| Compound | Space group | Theory | Remark | Formation enthalpy [eV atom⁻¹] |
|---|---|---|---|---|
| Ca4Zn3Cu3Al2 | Pm | OFR2 | doubtful: it includes the strain energy of another functional's geometry | -0.25 |
| As4S3O | P1 | rVV10 | - | -0.30 |
| BaCaSc8Ga10 | I4/mmm | PBEsol | - | -0.56 |
| Hf2NbGe | P4/mmm | vdW-DF3-opt2 | doubtful: it includes the strain energy of another functional's geometry | -0.36 |
| IrNi2 | I4/mmm | MACE-MPA-0 (machine-learned potential) | - | 0.06 |
| YSc3Te8 | C2 | LDA | doubtful: it includes the strain energy of another functional's geometry | -1.10 |
| Cd2GeAs4 | Pnma | mBEEF | doubtful: it includes the strain energy of another functional's geometry | -0.14 |
| Mg2AgInS4 | Cm | PBEsol | - | -0.90 |
| Ba4Ca2SnGeTe8 | C2/m | MACE-MPA-0 (machine-learned potential) | - | -1.32 |
| Cs3K3Te2SSe3 | R3 | LDA | - | -0.93 |
| silicon monotelluride | Cmc21 | rev-vdW-DF2 | - | 0.03 |
| Hf2FeCo3Ni3 | P1 | PBEsol | - | -0.34 |